* CuPtS2 [#12]: r2SCAN+rVV10 density 7.72 g/cm³, energy above competing phases 154 meV/atom, cohesive energy 4.35 eV/atom, states at Fermi level 0.06 per eV per atom
* GaNb3N6 [P1]: DFT-r2SCAN magnetic moment 0.0 μB per atom
* FeMoF6 [#164]: r2SCAN+U magnetic moment 0.1 μB per atom
* MgBeS2 [#156]: r2SCAN+rVV10 density 2.43 g/cm³, energy above competing phases 176 meV/atom, cohesive energy 4.26 eV/atom
* LiAlB4C4 [#12]: DFT-r2SCAN volume 9 Å³ per atom
* MnPtGa [#216]: DFT-r2SCAN bulk modulus 118 GPa
* CsFeTe2 [I-4m2]: r2SCAN+rVV10 shear modulus 16 GPa, Young's modulus 39 GPa
* LaMn2Ni3 [Cmmm]: DFT-r2SCAN formation energy -0.2 eV per atom